1. Rb2SnCl6 in Fm-3m, cell parameters taken from Rb2SnBr6: r²SCAN theoretical bandgap 3.31 eV
2. Ni4AuCuSn2 in Amm2: PBEsol theoretical bandgap 0.00 eV
3. AsTaTe4 in Cmmm, at 0.5 GPa: PBE+SOC theoretical bandgap 0.00 eV
4. wurtzite SiGe in P63mc: GW (G0W0@PBE) theoretical bandgap 0.92 eV [measured: Si0.5Ge0.5 (alloy, amorphous): optical gap 1.45 eV (film, hydrogenated a-Si,Ge:H, about 50 at.% Ge, glow discharge, Tauc plot)]